Simulation summary

formula, space group, functional, remark, enthalpy of mixing ΔH_mix from the Pm-3m end members Ag3In and Au3In [meV atom⁻¹]
Ag-Au-In compound AgAu5In2, "I4/mmm, no. 139", DFT (PBEsol), doubtful: the cell and its end members may not have kept one structure, -18.21